B3PW91 predicts that ordered Mo0.75W0.25O3 (space group P4, tetragonal) (remark: doubtful: it includes the strain energy of another functional's geometry) has a WO3–MoO3 mixing energy (P4/ncc endmembers as reference) of 4.395 meV atom⁻¹. HSE06 gives Mg3Sn2Se5 (space group R-3m) (on the lattice of Mg3Zn2Se5) a calculated band gap of 0.21 eV. PBEsol gives BaTa2O6 (space group P-31m) (+0.8% biaxial strain in the (0001) plane) a mean atomic volume of 15.5 Å3/atom. HSE06 gives Cd2Li2Cs2TeSe3 (space group C2, monoclinic) a highest Γ-point phonon frequency of the simulation cell of 324.4 cm⁻¹ and a CsLiCdTe2–CsLiCdSe2 mixing energy (I-4m2 endmembers as reference) of 6.988 meV atom⁻¹. HISS predicts that InZn6Y2 (space group P-3m1, trigonal) has a density of electronic states g(E) within roughly 0.2 eV on either side of the Fermi level of 0.469 states/eV per atom. evGW@r²SCAN gives ordered Mg0.75Zn0.25O (space group Cmmm, orthorhombic) (-2% equibiaxial strain in (001)) a calculated direct gap Eg,dir of 7.342 eV. r²SCAN+D3(BJ) predicts that As2SSe2 (space group R-3m) (-0.75% biaxial strain in the (0001) plane) has a mean atomic volume of 21.8 Å3/atom. r²SCAN0 gives B3PAsSb (space group P3m1) a calculated direct gap Eg,dir of 3.049 eV. HSE06+D3(BJ) predicts that AgHS (space group Aem2, orthorhombic) (remark: doubtful: it relaxed to a cell whose proportions differ from the given one's by over 8%) has a calculated direct gap Eg,dir of 3.624 eV. HSE12s gives dimanganese boride (space group I4/mcm, tetragonal) (at 8 GPa) a calculated band gap of 0.00 eV. Measurements on Mn2B (phase not stated) at ambient pressure find a band gap of 0 eV (a metal, no gap). PBEsol predicts that In2Sr2O2Te3 (space group C2/m, monoclinic) (at the lattice parameters of Sr2Bi2O2Te3) has a calculated direct gap Eg,dir of 0.678 eV. HSE06+D3(BJ) predicts that VCdI4 (space group C2/m) has a total magnetic moment per atom of 0.50 μB per atom.